DFT results

DFT (r2SCAN) predicts that a (10-10)-oriented surface of Sc3Ga [No. 194] (film thickness 10.7 Å) has a work function of 3.24 eV. DFT (LDA) gives a neutral Ti vacancy in TiCoAl [No. 63] (36-atom host supercell) a density of states within about 0.4 eV of the Fermi level of 0.872 states/eV per atom. hybrid DFT (HSE06) predicts that Ag4Zn4Al3GaTe12 [No. 1] has a density of 5.428 g/cm³, a mean distance to the nearest neighbour of 2.644 Å, a lattice constant a of 7.683 Å, a lattice constant b of 9.806 Å, a lattice constant c of 9.805 Å and a mean distance from Ga to its 4 nearest neighbours of 2.654 Å. OFR2 gives ordered CaGa1.5Al0.5 [No. 8] a density of states within about 0.2 eV of the Fermi level of 0.320 states/eV per atom. hybrid DFT (HSE06) predicts that a neutral Ag vacancy in ScAgZrS4 [No. 74] (supercell size: 28 atoms, reference: pure elements) (remark: doubtful: it includes the strain energy of another functional's geometry) has a formation energy of 1.75 eV. DFT-PBEsol gives Li at the Zn position (site 1 of 3) in EuZn11 [No. 141] (1/22 substitution) a lattice constant a of 10.49 Å, a lattice constant c of 6.692 Å, a mean distance from the doped site to its 12 nearest neighbours of 2.801 Å and a change in volume per atom of 0.335 %. r2SCAN+D3(BJ) predicts that Cl at the Se position in a sheet of Pd2Te2SeS (1/4 substitution) has a lattice constant a of 3.806 Å, a height between the outermost atoms of 7.923 Å, a mean distance from the doped site to its 3 nearest neighbours of 2.651 Å and a change in area per atom of -0.819 %. hybrid DFT (HSE06) predicts that a (110)-oriented surface of LaYRuCu [No. 216] (film thickness 9.8 Å) has a calculated band gap of 0.00 eV. PBE0@PBE gives a (111)-oriented surface of vacancy-ordered double perovskite cesium hexachlorotellurate (film thickness 12.0 Å) an ionization energy of 6.92 eV. r2SCAN+D3(BJ) gives P at the Se position (5-fold site) in RbSnSe2S [No. 2] (1/12 substitution) a calculated widest gap near the Fermi level of 0.919 eV and a calculated gap between filled and empty levels of 0.919 eV. hybrid DFT (HSE06) gives La4GeP2 [No. 63] a calculated band gap of 0.00 eV. Hartree-Fock predicts that a neutral interstitial H atom in Ba2F2BrI [No. 99] (24-atom host supercell) has a calculated widest gap near the Fermi level of 10.60 eV and a calculated gap between filled and empty levels of 10.60 eV. hybrid DFT (HSE06) predicts that Al at the Zn position (site 1 of 3) in Sr4Zn3Si [No. 25] (1/12 substitution) has a density of states within about 0.4 eV of the Fermi level of 0.571 states/eV per atom. hybrid DFT (HSE06) gives Cu at the Ge position in thortveitite-type scandium digermanate [No. 12] (25% Cu-doped) a calculated widest gap near the Fermi level of 3.881 eV, a calculated gap between filled and empty levels of 1.743 eV, a net spin moment of the cell of 3 μB and a largest spin moment on one atom of 1.133 μB. MS-B86bl gives As at the Si position in Sc2SiS [No. 63] (1/8 substitution) (remark: doubtful: it includes the strain energy of another functional's geometry) a substitution energy of -0.39 eV. HSEsol predicts that a (100)-oriented surface of CaCu2As2 [No. 129] (film thickness 8.2 Å) (remark: doubtful: it includes the strain energy of another functional's geometry) has a surface energy of 0.98 J/m2. DFT (LDA) gives the (110) surface of MgMnRhPt [F-43m] (4.3 Å film) a work function of 4.52 eV. r2SCAN+rVV10 predicts that WMoSeTe3 [No. 31] has a mean electron effective mass of 0.58 m_e. hybrid DFT (HSE06) predicts that a (100)-oriented surface of SrPtAgGa2 [No. 129] (film thickness 4.4 Å) has a calculated band gap of 0.00 eV. DD-RSH-CAM gives P at the S position in Cu2B2SSe3 [No. 5] (1/4 substitution) a calculated widest gap near the Fermi level of 1.517 eV, a net spin moment of the cell of 1 μB and a largest spin moment on one atom of 0.167 μB. PET-OMAD-S (machine-learned potential) gives a (10-11)-oriented surface of La2Pd6Sn [No. 164] (film thickness 11.6 Å) a surface energy of 1.20 J/m2. hybrid DFT (HSE06) predicts that a (001)-oriented surface of LaAlGe2 [No. 63] (film thickness 9.4 Å) has a work function of 3.59 eV. r2SCAN+D4+SOC predicts that a neutral Sr vacancy (9-fold site) in Sr2HgP2 [No. 36] (supercell size: 30 atoms, reference: pure elements) (remark: doubtful: it includes the strain energy of another functional's geometry) has a formation energy of 4.82 eV. DFT-PBEsol gives K at the Sr position (site 2 of 2) in BaSr2Cu [No. 160] (1/14 substitution) a substitution energy of 0.81 eV.